{"compound": "tetragonal Au₄Ti", "space_group": "I4/m", "system": "(001)-plane biaxial strain: -1%", "method": "r²SCAN+rVV10+SOC", "remark": "doubtful: the average over energy may be far from the value at the Fermi level itself, and can even change the other way", "density of states within about 0.2 eV of the Fermi energy [states/eV per atom]": 0.608}
{"compound": "cubic V₁₂As₃P", "space_group": "Fm3̄", "method": "SG4", "V/N [Å³ per atom]": 12.6}
{"compound": "monoclinic Zn₄Cd₂STe₂Se₃", "space_group": "Cm", "system": "(001)-plane biaxial strain: -3%", "method": "PBEsol", "V/N [Å³ per atom]": 24.4}
{"compound": "monoclinic AlGa₅N₂As₄", "space_group": "Cm", "method": "PBEsol", "V/N [Å³ per atom]": 18.3}
{"compound": "monoclinic Ta₂Se₃", "space_group": "P2₁/m", "system": "(001)-plane biaxial strain: -3%", "method": "PET-OMat-S (machine-learned potential)", "V/N [Å³ per atom]": 19.8}
{"compound": "O3-NaScO2", "space_group": "R-3m", "system": "+2.25% shear strain between [0001] and [1-100]", "method": "TASK", "median photon energy of the optical transitions [eV]": 9.517}
{"compound": "tetragonal Al₃Cu₂Pd", "space_group": "P4/mmm", "system": "(001)-plane biaxial strain: +0.8%", "method": "r2SCAN", "a-axis length [Å]": 3.074, "lattice parameter c [Å]": 8.544, "crystal density [g/cm³]": 6.467, "average nearest-neighbour interatomic distance [Å]": 2.590, "d_min(Al–first shell) [Å]": 2.571, "longest Al–neighbour distance in the first coordination sphere [Å]": 3.074}
{"compound": "tetragonal Al₃Mo₂", "space_group": "I4/mmm", "system": "(001)-plane biaxial strain: -1.2%", "method": "HISS", "density of states within about 0.2 eV of the Fermi energy [states/eV per atom]": 0.270, "strain energy Es [meV per atom]": 4.509, "mean biaxial stress (tension positive) [GPa]": -4.176}